First-principles data

oxygen outdiffusion at the rhodium (100) surface, oxygen at 1.7 atoms per nm², moving from its lowest energy minimum at depths of 2.15 to 4.3 Å to its lowest at depths up to 2.15 Å | RPBE on rescaled rev-vdW-DF2 geometries (remark: not checked against measurements; the saddle leads to a state with a displaced host atom; not the effective barrier, as the route passes a lower minimum that would trap the atom) | energy of the saddle point relative to the starting site (without zero-point energy) 1.32 eV
fluorine outdiffusion at the iridium (111) surface, the most weakly bound atom of an adsorbed layer of 5.2 F atoms/nm² (3 per cell), with the others left on the surface, from its most stable site 2.15 to 4.3 Å deep to that on the surface | rev-vdW-DF2 (remark: not checked against measurements; metastable, as a structure with a displaced host atom lies over 1 eV lower; the saddle leads to a state with a displaced host atom; the saddle leads to a state with another adatom moved; not the effective barrier, as the route passes a lower minimum that would trap the atom) | energy of the saddle point relative to the starting site (without zero-point energy) 0.01 eV